Calculated properties

polar orthorhombic Hf₀.₅Zr₀.₅O₂(111) thin film (space group Pca2_1) with platinum (111) top and bottom electrodes shorted together, 6 cation planes thick, ordered alloy, fcc Pt strained to fit the film, abrupt single-domain model, polarization counted from cubic fluorite, with Y in place of all the outermost cations and 1/2 O removed for each outermost cation at its top interface, polarized toward the top interface
functional: HSE06 band edges on the r2SCAN+rVV10 line-up
remark: this method missed its lab check; an electrode reconstructed
n-type SBH (polarization away from the interface): 2.78 eV
φBn at the interface where P points from the film into the electrode: 3.13 eV
hole barrier height for polarization directed away from the interface: 2.90 eV
hole barrier Φh at the interface with positive bound polarization charge: 2.56 eV

Si on Al's site with added H near the interface of amorphous Al2O3 on amorphous InGaZnO4, 0.9 Å into the amorphous Al2O3 from interface 1
functional: r²SCAN
remark: one site in one model; the passivant doesn't stay bonded at the defect; not checked against measurements
H dissociation energy to interstitial H 5.2 Å into a-Al₂O₃, EF at the VBM of a-InGaZnO₄: 0.41 eV
binding energy versus interstitial H 5.2 Å into amorphous Al₂O₃, positive if bound, n-type limit with EF at the a-InGaZnO₄ CBM: 0.41 eV

low-cristobalite SiO₂(101) (single-silanol coverage: 4.9 nm⁻²), band of the Si-O stretch of OH bonded to Si (one mode per cell) at the reacting site after the step O-H* + Hf(OEt)4 → O-Hf(OEt)3* + EtOH, 1.6 nm² cell
functional: r2SCAN+rVV10
remark: not checked against measurements; the product may have lower forms
IR band intensity per simulation cell (electric field along the surface normal): 58 km/mol

isolated neutral La–Re diatomic system, lowest electronic state found, spin-unrestricted
functional: scalar-relativistic r2SCAN
expectation value of the total spin-squared operator S² at r = 0.4 Å: 2.01
expectation value of the total spin-squared operator S² at r = 0.45 Å: 2.00
expectation value of the total spin-squared operator S² at r = 0.5 Å: 2.02
expectation value of the total spin-squared operator S² at r = 0.6 Å: 1.01
expectation value of the total spin-squared operator S² at r = 0.7 Å: 1.00
expectation value of the total spin-squared operator S² at r = 0.8 Å: 1.01

a-InGaO (In:Ga = 1:5), O atom (bonded to 3 Ga; 3.76 Å from the defect) at interstitial H (charge +1; as a hydroxyl; nearest metals Ga at 2.5 Å, Ga at 2.6 Å, In at 2.7 Å, Ga at 3.2 Å and Ga at 3.4 Å)
functional: LAK on r2SCAN geometries
remark: such values missed their lab check; a learned potential made the glass; includes a lasting rearrangement of the glass
oxygen-17 quadrupolar coupling C_Q: 4.71 MHz

gaseous Ni(dmae)2, name: bis(2-dimethylaminoethoxo)nickel
functional: binary-encounter-Bethe (BEB) theory on G0W0 levels//ωB97X-D3(BJ)
remark: not checked against measurements
electron-impact ionization rate constant (Maxwellian EEDF, Te = 2 eV): 1.3e-15 m³/s
electron-impact ionization rate constant (Maxwellian EEDF, Te = 3 eV): 8.5e-15 m³/s
electron-impact ionization rate constant (Maxwellian EEDF, Te = 5 eV): 4.9e-14 m³/s
electron-impact ionization rate constant (Maxwellian EEDF, Te = 10 eV): 2.5e-13 m³/s

bilayer of SnSSe (S-Sn-Se from the bottom) sliding from AbC AcB to AbC BaC stacking, sites lettered from the bottom, anions in capitals
functional: optB86b-vdW
remark: not checked against measurements
in-plane lattice constant held at the single-layer value: 3.751 Å
change in the electrostatic potential discontinuity, top-side minus bottom-side vacuum: -67.4 mV
2D ferroelectric polarization (half the magnitude of the out-of-plane dipole change per area on switching): 0.298 pC/m

bare AlN (101̄0) substrate, surface Al atom (bonded to 3 N, and to O of the adsorbate; level with the adsorbate-free surface's top heavy atom; Al-N 1.87 to 1.90 Å, Al-adsorbate O 1.88 Å; one of 3 alike) beside intact adsorbed Mo(CO)6, coverage 1.08 per nm²
functional: HSE06 ΔSCF on r2SCAN+rVV10 geometries
remark: its lab check passed, but had no case like this; a bond of the surface opens
Al 2p3/2 BE shift from the substrate signal: 1.38 eV

reaction BBr₃(g) + Si₂Cl₆(g) → BBr₂SiCl₃(g) + SiBrCl₃(g)
functional: transition-state theory with Eckart tunneling on r2SCAN-D4//ωB97X-D3(BJ)
remark: not checked against measurements
base-10 logarithm of the limiting high-pressure rate constant k∞ in cm³ molecule⁻¹ s⁻¹ at 100 °C: -49.6
base-10 logarithm of the limiting high-pressure rate constant k∞ in cm³ molecule⁻¹ s⁻¹ at 200 °C: -42.5
base-10 logarithm of the limiting high-pressure rate constant k∞ in cm³ molecule⁻¹ s⁻¹ at 300 °C: -37.8
base-10 logarithm of the limiting high-pressure rate constant k∞ in cm³ molecule⁻¹ s⁻¹ at 400 °C: -34.5

a-InGaO (In:Ga = 2:1), O atom (bonded to 3 In and 1 Ga at 2.10 to 2.22 Å), defect-free, quenched sample 5
functional: r²SCAN
remark: such values missed their lab check; a learned potential made the glass
oxygen-17 quadrupolar coupling C_Q: -2.29 MHz
ηQ: 0.80

C-on-O substitutional defect near the amorphous SiO₂/amorphous InGaZnO₄ heterointerface, 6.4 Å into the amorphous InGaZnO4 from interface 2
functional: HSE
remark: one site in one model; a metastable level; the glass itself may hold the carrier; includes a wider rearrangement of the stack; an unsure charge correction; this method missed its lab check
(+5/+4) charge transition level above the a-InGaZnO₄ VBM: 0.55 eV
(+3/+2) charge transition level above the a-InGaZnO₄ VBM: 1.90 eV

otherwise clean Si₀.₅Ge₀.₅(001)-(2×1) coherently strained to Si (−2.0% strain), reaction In(CH3)2* → InCH3* + CH3* (decomposition of an adsorbed fragment; the group's CH3 moves to a surface Si atom that is three or more bonds from its site, and its In atom bonds to a surface Si atom that is two bonds from its site) at the two atoms of one dimer (Si-In(CH3)2 and Si-CH3), 2.36 nm² cell
functional: r2SCAN+rVV10
remark: one random arrangement of the alloy
ΔE_ZPE for the forward barrier, measured from the beginning of the path: -0.02 eV

a-GaZnO (Ga:Zn = 2:1), Ga atom (bonded to 4 O at 1.81 to 1.87 Å) (the 4th highest in coupling of 4 such), defect-free, quenched sample 6
functional: HSE06 on r2SCAN geometries
remark: such values missed their lab check; a learned potential made the glass
⁷¹Ga quadrupolar coupling constant C_Q: -15.4 MHz

Zn hopping along the Cu/TiN coincidence interface (Cu(111) ∥ TiN(111), N-terminated), matched at 4:3 surface cells, rotated by 30°, TiN strained by -2.4% and -2.4%
functional: r²SCAN
remark: this method missed its lab check; an idealized interface
energy barrier for migration along [1̄01] of the pair formed by Zn on a Cu site and a Cu vacancy: 0.53 eV
energy barrier for migration along [12̄1] of the pair formed by Zn on a Cu site and a Cu vacancy: 0.53 eV

bare θ-TaN(0001), ending in Ta, Mo atom (in F4Mo; bonded to 4 F, and to Ta of the surface) of reacted MoF6 (split into F4Mo (on Ta) and 2 × F (on Ta)), coverage 1.12 per nm²
functional: PBEsol ΔSCF on r2SCAN+rVV10 geometries
remark: its lab check passed, but had no case like this; the surface is metastable, as it has a lower form; its calibration, in a metal, may not carry over; other products may be lower; less sure for a transition metal in a compound
binding energy of the Mo 3d5/2 photoemission line (zero at the Fermi level, calibrated using one measured line): 229.06 eV

a-InGaO (In:Ga = 1:1), In atom (with a share of the trapped electrons; neighbours O at 2.14, 2.22, 2.23, 2.25 and 2.42 Å; nearest metal Ga at 2.64 Å; 2.36 Å from the defect) at an O vacancy holding one H (charge -1; as H on metal; the missing O was bonded to 3 In and 1 Ga; nearest metals Ga at 1.5 Å, In at 2.4 Å, In at 2.4 Å, In at 2.5 Å and Ga at 3.6 Å)
functional: r²SCAN
remark: not checked against measurements; a learned potential made the glass; it may ionize in a larger cell; metals trap two of the electrons, and in HSE06 such forms are almost never as stable as charge +1; without the cell's charged background, about 0.2 eV higher per unit of positive charge; with the core hole its sign may differ
initial-state ΔBE(In 1s) vs. the In mean in the defect-free film: 0.03 eV
In 1s binding energy shift in the initial-state approximation, relative to the same atom without the defect: -0.20 eV